DFT results

According to HSE06, the (Y(Zr)–P(Si)) defect complex in zircon-type ZrSiO4 (in its lowest form at each charge) (remark: the pair may not be bound; its two charges lie on unlike sites or axes; not checked against measurements) has a thermodynamic transition level ε(0/-2) relative to the valence band maximum at a hydrostatic volumetric strain of -1.5% of 5.984 eV, a thermodynamic transition level ε(0/-2) relative to the valence band maximum at a hydrostatic volumetric strain of +1.5% of 5.823 eV, a (0/-2) charge transition level above the VBM at -2% biaxial strain in the (001) plane of 5.917 eV, a (0/-2) charge transition level above the VBM at +2% biaxial strain in the (001) plane of 5.885 eV, a defect level E(0/-2) − E_v in the most stable orientation, uniaxially stressed along [100] to -1% strain of 5.906 eV and a defect level E(0/-2) − E_v in the most stable orientation, uniaxially stressed along [100] to +1% strain of 5.903 eV.